* NiPdGeSi (100) (Pmn2₁, orthorhombic), thickness t = 3.4 Å: BLYP (remark: doubtful: it includes the strain energy of another functional's geometry) surface energy per unit area 0.8 J/m2
* Al₈MoTi₃ (Imm2, orthorhombic): DFT-r2SCAN DOS within ~0.4 eV of EF 0.511 states/eV per atom
* elemental selenium (Pm3̄m, cubic), I_Se, 1 out of 64: PET-MAD-S 1.6 (machine-learned potential) ΔE_sub 0.4 eV
* Pb₃Si₅ (R3m, rhombohedral): MACE-MPA-0 (machine-learned potential) formation energy 0.4 eV/atom
* Al₂LiNaO₄ (010) (C2/m, monoclinic), thickness t = 7.1 Å: DFT-PBE valence band maximum below the vacuum level 5.3 eV
* Al₃P₂As (112̄0) (P3m1, trigonal), thickness t = 9.9 Å: DFT-r2SCAN conduction band minimum below the vacuum level 4.6 eV
* Sn₂W (0001) (P6₂22, hexagonal), thickness t = 7.5 Å: DFT-r2SCAN E_vac − EF 4.2 eV
* 3C-carborundum (110), H-terminated 4.6 Å slab: PBE+D3(BJ) (remark: doubtful: it includes the strain energy of another functional's geometry) surface energy γ relative to the bulk crystal and gas-phase H₂ 0.200 J/m2
* MoSi₃C₄ (P3m1, trigonal): r²SCAN+SOC (remark: doubtful: the average over energy may be far from the value at the Fermi level itself, and can even change the other way) DOS within ~0.4 eV of EF 0.279 states/eV per atom
* In₃Ag₂, (0001) thin film, about 12 Å thick, with tin in place of the outermost indium: DFT-PBEsol (remark: doubtful) DOS within ~0.2 eV of EF 0.299 states/eV per atom
* zinc-blende cadmium(II) telluride (110), thickness t = 6.8 Å: DFT (LDA) valence band maximum below the vacuum level 5.4 eV [measured: ionisation energy 5.78 eV ((110) face, photothreshold)]
* Zr₂HfS₆ (P3̄m1, trigonal): DFT-HSE06 computed direct gap Eg,dir 1.029 eV
* zinc-blende gallium monoarsenide (F4̄3m, cubic), P_As, 1 out of 16: HSE06@PBE computed width of the largest electronic gap close to EF 0.938 eV, computed E_LUMO − E_HOMO 0.938 eV [measured: undoped GaAs (F-43m): band gap 1.43 eV (bulk)]
* ordered Hf₀.₅Zr₀.₅Cl₄ (P2, monoclinic): vdW-DF-C09 (remark: doubtful: it includes the strain energy of another functional's geometry) formation energy referenced to the P2/c phases of HfCl₄ and ZrCl₄ -0.173 meV atom⁻¹
* silver indium disulfide (112̄0) (R3̄m, rhombohedral), thickness t = 3.8 Å: DFT-PBE surface energy per unit area 0.1 J/m2
* L12 Cu₃Au (Pm3̄m, cubic), Cd_Au, 1 out of 8: DFT-PBE (remark: doubtful) ΔE_sub 0.5 eV